Simulation summary

With r2SCAN+rVV10, we obtain for a neutral In atom on Ga's site in GaN(000-1) with adsorbed H (θ(H) = 3/4, in-plane cell area 1.05 nm²) a mean In–host bond length with In one atomic layer below the topmost layer of 2.11 angstrom, a mean length of the In atom's bonds to the host (in the fourth atomic layer) of 2.11 Å and a mean distance from indium in the sixth atomic layer to its bonded host neighbours of 2.10 angstrom.
With r2SCAN-D4//rev-vdW-DF2, we obtain for solid Co(C7H10N2)2(C8H5F3NO)2 (C7H10N2 has SMILES CN(C)c1ccncc1, C8H5F3NO has SMILES [O-]C(=Cc1ccccn1)C(F)(F)F) (molecular crystal, space group P-1, 1 formula unit per primitive cell) (remark: the same calculation in rev-vdW-DF2 missed its lab check on differences between like compounds; melting and decomposition are ignored; this method overstates metal-organics' vapor pressures, on average over tenfold; a free molecule has an imaginary mode; a very soft mode may overstate the entropy and pressure) a log10(p_vap/Pa) at 25 °C of -15.4, a log10(p_vap/Pa) at 275 °C of 1.5, a log10(p_vap/Pa) at 325 °C of 3.1, a log10(p_vap/Pa) at 375 °C of 4.5 and a temperature at which the vapour pressure of the solid reaches 1 Torr of 567 K.
With scalar-relativistic r2SCAN, we obtain for a neutral P atom interacting with a neutral Ar atom in vacuum (lowest-energy electronic state found) a HOMO energy at 1.6 Å of -3.81 eV, a HOMO energy at 1.8 Å of -4.02 eV, a HOMO energy at 2 Å of -4.19 eV, a HOMO energy at 2.2 Å of -4.36 eV, a HOMO energy at 2.4 Å of -4.95 eV and a HOMO energy at 2.6 Å of -5.56 eV.
With r2SCAN+rVV10//rev-vdW-DF2, we obtain for F(ads) on NiAl(110), Al/Ni-terminated (remark: the same calculation in rev-vdW-DF2 missed its lab check) an energy of adsorption (negative = exothermic) of -4.67 eV and a formation energy w.r.t. HF(g) + H2(g) of -1.00 eV.
With r2SCAN+rVV10, we obtain for the etch step CF3I(g) → CF2 (on 1 N) + F (on 1 Si) + I (on 1 Si) (CF3I breaking its C-I bond) on pristine β-Si3N4(0001) (simulation box with 1.50 nm² in-plane area) (remark: not checked against measurements; the surface is metastable, as it has a lower form) an activation energy from the adsorbed state of 1.47 eV, a transition-state energy relative to the separated reactants of 0.24 eV and a reverse barrier of 5.38 eV.
Calculations on the reaction Ga* + 3 F* + Hacac(g) → Ga vacancy + GaF2(acac)(g) + HF(g) at a top Ga atom (originally bonded to 6 F) on GaF3(01-12) at its sixfold site (2.01 nm² cell) with HSE06-D3(BJ)//r2SCAN+rVV10 (remark: r2SCAN+rVV10 missed its lab check on which materials etch) yield a total reaction energy per atom removed of 3.04 eV.
Calculations on the reaction TaN* → Ta* + N* on N-terminated ε-TaN(10-11) with harmonic transition-state theory on RPBE//rev-vdW-DF2 (remark: the barrier may be far too high, as the path may not begin at the reactant's lowest pose) yield a 200 °C forward rate constant, log10(k/s⁻¹) of -5.7, a 300 °C forward rate constant, log10(k/s⁻¹) of -2.4, a 400 °C forward rate constant, log10(k/s⁻¹) of -0.1 and a log10 of the reverse rate constant in s⁻¹ at 300 °C, per site at unit coverages of 8.7.
With r2SCAN+rVV10, we obtain for an unsupported orthorhombic SnO2(001) film (α-PbO2 type, Pbcn, 5 cation layers) (indexed with a = 4.7 Å, b = 5.7 Å, c = 5.2 Å, no adsorbates) (remark: not checked against measurements; the k-mesh can miss a band edge) an electron affinity E_vac − EC (bulk EC, avg. of both faces) of 6.14 eV.